First-principles data

Q: What does r2SCAN give for Ti6Ni2N (space group C2/m)?
A: The volume is 14 Å³/atom.